First-principles data

According to r2SCAN, orthorhombic NaMgBr₂Cl [Cmcm, orthorhombic] has a sodium electric field gradient (V_zz) of -0.15 ×10²¹ V/m², a η of the EFG at Na of 0.61, an absolute value of the nuclear quadrupole coupling constant of sodium of 0.378 MHz, a position of the highest-frequency peak in the sodium NQR spectrum of 0.201 MHz, a magnesium electric field gradient (V_zz) of 0.152 ×10²¹ V/m² and a η of the EFG at Mg of 0.50.
According to r2SCAN, tetragonal TiCu₄ZnAl₂ [P4/mmm, tetragonal] has an interband imaginary permittivity ε″ at 0.5 eV of 66, an interband imaginary permittivity ε″ at 0.75 eV of 40, an interband imaginary permittivity ε″ at 1 eV of 29, an interband imaginary permittivity ε″ at 1.25 eV of 30, an interband imaginary permittivity ε″ at 1.5 eV of 30 and an interband imaginary permittivity ε″ at 2 eV of 20.
According to r2SCAN, BaAu4Sn [Cmcm] has a Fermi-level DOS projected onto Ba 5d orbitals (per eV per Ba atom) of 0.20, a Fermi-level DOS projected onto Au 5d orbitals (per eV per Au atom) of 0.040, a Fermi-level DOS projected onto Sn 5s orbitals (per eV per Sn atom) of 0.070 and a Fermi-level DOS projected onto Sn 5p orbitals (per eV per Sn atom) of 0.30.
According to r2SCAN, monoclinic MnCo₃B₄ [Pm, monoclinic] has a heat of formation of -0.3 eV per atom.